First-principles data

Ac(OH)S (P3m1)
functional: r²SCAN
atomic volume: 18 Å^3/atom

ScNiIrIn (F-43m)
functional: r²SCAN
atomic volume: 16 Å^3/atom

Mg6AuSn2 (Immm)
functional: r²SCAN
atomic volume: 25 Å^3/atom

K3Sc2PuS6 (C2/m)
functional: r²SCAN
atomic volume: 24 Å^3/atom

Ti3Zn2Ga (Cmmm)
functional: r²SCAN
atomic volume: 15 Å^3/atom

Zr2V6Sb9 (P4/nmm)
functional: r²SCAN
atomic volume: 21 Å^3/atom

Pd12Cu6Sn (R-3)
functional: r²SCAN
atomic volume: 14 Å^3/atom

InSbS4 (Imma)
functional: r²SCAN
atomic volume: 24 Å^3/atom

Ca2Cu3 (Immm)
functional: r²SCAN
atomic volume: 20 Å^3/atom

La6CoGa3 (P21/c)
functional: r²SCAN
atomic volume: 28 Å^3/atom

Ba2PdScO6 (Fm-3m)
functional: r²SCAN
atomic volume: 14 Å^3/atom

HgCdS2 (P3m1)
functional: r2SCAN+rVV10
atomic volume: 25 Å^3/atom